First-principles data

a-InGaZnO₄ (low density, 5.53 g/cc), O atom (bonded to 1 In and 2 Zn; 3.01 Å from the defect) at interstitial H (charge -1; as H on metal; nearest metals Zn at 1.6 Å, In at 2.0 Å, Zn at 3.2 Å, Zn at 3.3 Å and In at 3.7 Å)
functional: r²SCAN
remark: such values missed their lab check; a learned potential made the glass; usually not the lowest form at this charge
¹⁷O quadrupole coupling constant (C_Q): 3.55 MHz
asymmetry parameter η of the electric field gradient tensor: 0.78